First-principles data

formula & space group & method & calculated band gap [eV] \\
\hline
RuRhS$_4$ & P2$_1$/c & HSE06 & 0.00 \\